Within DFT-PBEsol, Ir3 O8 W1 (space group R3̄) ((0001) plane strained biaxially by -1.2%) is found to have a lattice strain perpendicular to the (0001) planes of 1.191 %.
Mo1 S1 Se3 Ta1 (space group P3m1) was studied in DFT-PBEsol (remark: doubtful: it includes the strain energy of another functional's geometry), where its formation energy per atom equals -0.79 eV/atom.